We ran DFT (PBEsol) on Sn2SiC3 in Cm and found that its density of states within about 0.2 eV of the Fermi energy is 0.238 states/eV per atom.
We ran MACE-MPA-0 (machine-learned potential) on Ir2CuP2I2 in F-43m and found that its heat of formation is -0.1 eV atom⁻¹.
When WTiO5 in Amm2 (+1.6% uniaxial deformation along [010], cell otherwise fixed) is calculated with DFT-LDA, the calculated bandgap is 0.0 eV.
We ran DFT (PBEsol) on anatase-type stannic oxide and found that its lattice parameter a is 4.014 Å, its c is 10.25 Å, its density is 6.062 g/cm³ and its average nearest-neighbor distance is 2.064 Å. When SnO2 (tetragonal, P42/mnm) is measured, the density is 7 g/cm³.